DFT results

With HSEsol, we obtain for Zr<sub>2</sub>InC MAX phase (P6<sub>3</sub>/mmc) an elastic constant C33 of 252 GPa, an elastic constant C44 of 86.1 GPa and an elastic constant C66 of 109 GPa.